Simulation summary

With HSE06 hybrid DFT, we obtain for the (010) surface plane of Cr<sub>3</sub>V<sub>4</sub> in Cm, no. 8 (5.8 Å film) a N(E) within ~0.2 eV of E<sub>F</sub> of 0.828 states/eV per atom. With r2SCAN meta-GGA, we obtain for Al<sub>2</sub>PtRhLa in P4/nmm, no. 129 a N(E) within ~0.2 eV of E<sub>F</sub> of 0.506 states/eV per atom. Calculations on the (10-10) surface plane of NbHf<sub>2</sub>C<sub>3</sub> in P-3m1, no. 164 (8.4 Å film) with r2SCAN+SOC (remark: doubtful: the average over energy may be far from the value at the Fermi level itself, and can even change the other way) yield a N(E) within ~0.2 eV of E<sub>F</sub> of 0.286 states/eV per atom. With HISS, we obtain for the (0001) surface of Ta2W in P-3m1 (8.5 Å film) a N(E) within ~0.2 eV of E<sub>F</sub> of 0.730 states/eV per atom. With DFT (PBEsol), we obtain for the (11-20) surface plane of AlGaIrCa in R3m, no. 160 (17.1 Å film) a N(E) within ~0.2 eV of E<sub>F</sub> of 0.533 states/eV per atom. With DFT (PBEsol), we obtain for a (11-20) film of Rh2CoAl (about 8 Å thick, with Pt for the outermost Al) a N(E) within ~0.2 eV of E<sub>F</sub> of 1.329 states/eV per atom, a spin polarization near the Fermi level of -17.74 % and a highest spin magnetic moment among all atomic sites of 1.733 μ_B. With DFT (PBEsol), we obtain for the (100) surface of MoIr2Co in I4/mmm (5.7 Å film) a N(E) within ~0.2 eV of E<sub>F</sub> of 1.602 states/eV per atom, a spin polarization near the Fermi level of -17.50 % and a highest spin magnetic moment among all atomic sites of 1.390 μ_B. With HSE06 hybrid DFT, we obtain for the (001) surface of SrMg2Rh in Cmcm (8.0 Å film) a N(E) within ~0.2 eV of E<sub>F</sub> of 0.436 states/eV per atom.